Calculated properties

Calculations on the H-transfer step from adsorbed C2H4 to the Rh(100) surface, C2H4* → CH2CH* + H* with optB88-vdW//rev-vdW-DF2 (remark: not checked against measurements) yield a reaction energy (each species adsorbed separately) of -0.06 eV.
Calculations on the reaction H* + H* → H2(g) (recombinative desorption) at two bonded surface atoms (In-H and N-H) on otherwise clean InN(11-20) (1.40 nm² cell) with rev-vdW-DF2//r²SCAN+rVV10 (remark: not checked against measurements) yield a reaction energy (to the separated products) of 1.22 eV, a reaction energy (to the adsorbed products, before desorption) of 1.15 eV and a desorption energy of the gaseous product of 0.08 eV.
With RPBE//rev-vdW-DF2, we obtain for scission of surface-bound CHCCHCHC into surface-bound CCHCHC and CH on Pt(111) (remark: not checked against measurements) a reaction energy (each species adsorbed separately) of -0.12 eV.
With r²SCAN+rVV10//rev-vdW-DF2, we obtain for the reaction Si2H6* → 2 SiH3* on Ni-terminated δ-Ni2Si(100) (axes b < a < c) precovered with 2.9 CH2CHCH2 per nm² (1.05 nm² cell) (remark: not checked against measurements; the layer rearranges into a higher form than its reference, and a lower one may exist; it may split as it lands) a reaction energy (each species adsorbed separately) of -0.51 eV.